First-principles data

r²SCAN+rVV10 gives yttrium(III) selenide (space group No. 62) a net magnetization of 0.0 μ_B/atom.